Calculated properties

We ran r2SCAN+rVV10 on one He atom in 7 at.% F-doped silica glass (SiOF) modeled as Si36F8O68 (lowest-energy solute site in one amorphous cell, centred 3.16 Å from the nearest atom of the solute-free host, minimum solute–host separation r(He–O) = 3.16 Å) (remark: not checked against measurements; the glass is a bond-switching model) and found that its solution energy (relative to the free gas, negative if bound) is -0.04 eV and its solution-energy zero-point correction ΔE_ZPE is 0.01 eV.